MgCd2Te3 (#9) was studied in r2SCAN+rVV10 and r2SCAN, where its main Raman peak position equals 55 cm^-1, its percentage of the total Raman spectral area in the strongest line equals 33, its scattering efficiency per unit path length and solid angle of the strongest Raman peak equals 200 ×10⁻⁹ per cm per sr, its Raman scattering efficiency integrated over the whole spectrum equals 590 ×10⁻⁹ per cm per sr and its average electronic contribution to the dielectric constant equals 6.44.
Within PBEsol+U, MnRhSnO6 (P42nm) is found to have a position of the strongest infrared absorption band of 660 cm^-1, an IR intensity of the most intense mode of 2306 km/mol, a total intensity of the IR-active modes of 9764 km/mol and a highest polar LO phonon frequency of 729 cm^-1.
Within r2SCAN+SOC, holes in TlHPO3 (#14) is found to have a peak thermoelectric power factor per relaxation time at 300 K of 9.1 ×10¹⁰ W/(m K² s), a peak thermoelectric power factor per relaxation time at 600 K of 20 ×10¹⁰ W/(m K² s) and a peak thermoelectric power factor per relaxation time at 900 K of 25 ×10¹⁰ W/(m K² s).
germanium monoselenide (#166) (T/K = 300) was studied in r2SCAN+rVV10, where its lattice contribution to the thermal conductivity along a within one grain of size 100 nm equals 5.5 W/m-K, its intragranular κ_lat along the b axis (grain size 100 nm) equals 5.5 W/m-K and its lattice contribution to the thermal conductivity along c within one grain of size 100 nm equals 0.52 W/m-K.
Holes in Ba(OH)2·3H2O (#62) was studied in r2SCAN+SOC (remark: The holes are so heavy that they may hop rather than move in bands, which the calculation assumes), where its peak thermoelectric power factor per relaxation time at 300 K equals 7.9 ×10¹⁰ W/(m K² s), its peak thermoelectric power factor per relaxation time at 600 K equals 8.1 ×10¹⁰ W/(m K² s) and its peak thermoelectric power factor per relaxation time at 900 K equals 7.5 ×10¹⁰ W/(m K² s).
Conduction electrons in AgGaTeSe (#9) was studied in HSE06+SOC, where its S (300 K, doping 1e+18 cm⁻³) equals -217 μV/K, its S (300 K, doping 1e+19 cm⁻³) equals -73 μV/K and its S (300 K, doping 1e+20 cm⁻³) equals -21 μV/K.
Electrons in A-type Y2O3 (P-3m1) was studied in r2SCAN+SOC, where its S (300 K, doping 1e+18 cm⁻³) equals -528 μV/K, its S (300 K, doping 1e+19 cm⁻³) equals -331 μV/K, its S (300 K, doping 1e+20 cm⁻³) equals -150 μV/K and its S (300 K, doping 1e+21 cm⁻³) equals -43 μV/K.
ErCrTeO6 (#163) was studied in r2SCAN+U, where its Te–O nearest-neighbor distance equals 1.93 Å, its Cr–O nearest-neighbor distance equals 1.99 Å and its Er–O nearest-neighbor distance equals 2.27 Å.